Simulation summary

At the r2SCAN meta-GGA level, an O atom (bonded to 2 In, 1 Ga and 1 Zn; 3.05 Å from the defect) at interstitial H (charge -1; as H on metal; nearest metals In at 1.8 Å, Ga at 1.9 Å, In at 2.5 Å, Zn at 2.6 Å and In at 3.2 Å) in amorphous In-Ga-Zn-O (In:Ga:Zn = 2:3:1) (remark: not checked against measurements; a learned potential made the glass; usually not the lowest form at this charge; without the cell's charged background, about 0.2 eV higher per unit of positive charge; with the core hole its sign may differ) shows an initial-state O 1s core-level binding energy shift relative to the O average in the defect-free film of -0.32 eV and an initial-state O 1s core-level binding energy shift relative to the same atom in the defect-free structure of -0.16 eV.